{"compound": "Ir migration along the Σ5 (310)[001] symmetric tilt grain boundary in fcc Rh", "method": "DFT-r2SCAN", "remark": "this method missed its lab check; may depend on the cell's width", "migration barrier of the Ir interstitial or interstitialcy (along [1-30]) [eV]": 0.52}